Relaxed structures from a DFT study of these cases:
- bulk wurtzite Ga0.67Sc0.33N; ordered alloy with zigzag chains of the rarer cation, stress-free
- bulk rock-salt ZrN; stress-free
- a shorted capacitor of wurtzite Ga0.67Sc0.33N (0001) between Zr-ended ZrN(111) electrodes; 8 cation planes thick, ordered alloy with zigzag chains of the rarer cation, rock-salt ZrN strained to fit the film, single domain

They can include metastable forms, forms that only their symmetry keeps from distorting, and reference structures, such as a clean host or a free molecule. Many lattices were held, and may come from another functional. Learned potentials proposed many of the starting structures, and made any amorphous part.

A periodic stack of film and electrode (16 Ga, 33 N, 8 Sc and 12 Zr atoms), relaxed in r2SCAN+rVV10 with its third lattice vector free:
69
Lattice="5.7246 0 0 -2.8623 4.9581 0 1.0821 -1.5063 31.0567" pbc="T T T"
N 2.932 1.749 1.796
N 0.07 3.252 1.798
N 5.696 0.021 2.081
Ga -0.952 1.722 2.5
Ga 1.912 3.278 2.5
Sc 1.999 0.021 2.579
N 4.672 1.797 4.43
N 1.81 3.199 4.43
N 1.993 0.018 4.654
Sc 5.636 0.018 5.035
Ga 2.86 1.726 5.149
Ga -0.002 3.271 5.152
N 5.596 0.012 7.119
N 2.928 1.786 7.071
N 0.065 3.197 7.072
Sc 1.928 0.012 7.611
Ga 4.757 1.681 7.742
Ga 1.897 3.3 7.742
N 1.975 0.005 9.687
N 4.706 1.739 9.678
N 1.843 3.232 9.677
Sc 5.705 0.004 10.336
Ga 2.843 1.661 10.299
Ga -0.017 3.309 10.301
N 2.89 1.697 12.231
N 0.032 3.258 12.235
N 5.688 -0.005 12.454
Ga 4.743 1.708 12.867
Ga 1.883 3.241 12.878
Sc 1.978 -0.002 13.089
N 4.629 1.803 14.766
N 1.766 3.148 14.787
N 1.939 0.006 15.272
Sc 5.482 0.003 15.457
Ga 2.897 1.801 15.649
Ga 0.022 3.156 15.663
Sc 2.091 0.015 17.623
Ga 4.837 1.637 17.729
Ga 2.174 3.728 17.794
N 2.033 0.151 19.655
N -0.858 1.827 19.665
N 2.015 3.448 19.687
Zr 0.123 0.157 20.664
Zr 2.973 1.804 20.677
Zr 0.108 3.453 20.699
N 3.935 0.159 22.032
N 1.068 1.806 22.03
N -1.797 3.466 22.03
Zr 2.012 0.165 23.367
Zr -0.853 1.81 23.366
Zr 2.028 3.464 23.365
N 0.131 0.161 24.678
N 2.989 1.815 24.683
N 0.128 3.464 24.677
Zr 3.949 0.162 25.932
Zr 1.09 1.812 25.937
Zr -1.778 3.466 25.943
N 2.047 0.159 27.245
N -0.814 1.818 27.243
N 2.056 3.469 27.249
Zr 0.156 0.172 28.57
Zr 3.02 1.808 28.57
Zr 0.165 3.472 28.578
N 2.105 0.219 30.173
N -0.754 1.768 30.171
N 1.977 3.472 30.18
Ga 3.974 0.184 30.918
Ga 1.114 1.805 30.921
Sc 1.086 -1.487 31.009
